C14H22CuN4 (P-1)
functional: r2SCAN+D3(BJ)
remark: without LO-TO splitting
ω$_{max}$(Γ): 3528 cm^-1

monoclinic NaSnF$_{2}$Cl (P2$_{1}$/m)
functional: PET-MAD-S 1.6 (machine-learned potential)
remark: without LO-TO splitting
ω$_{max}$(Γ): 437 cm^-1

CaPdInGe (R3m)
functional: PET-MAD-S 1.6 (machine-learned potential)
remark: without LO-TO splitting
ω$_{max}$(Γ): 199 cm^-1

Eu2SiN2O2 (P-3m1)
functional: SevenNet-0 (machine-learned potential)
remark: without LO-TO splitting
ω$_{max}$(Γ): 1083 cm^-1